Ac2PbZn (Fm-3m), lanthanum atom occupying an actinium lattice site, substituted fraction x = 1/16 by DFT (r2SCAN) → energy of substitution -0.12 eV
ordered GeS0.5Te0.5 (Cm), (010) surface, 4.0 Å thick film by DFT-PBE → IP 4.99 eV
Mg5O6Zn (C2/m) by PET-OMAD-S (machine-learned potential) → atomic volume 9.4 A^3/atom
ThCr2Si2-type Co2P2Sr, (101) surface, 3.5 Å thick film by DFT-PBE → work function Φ 4.52 eV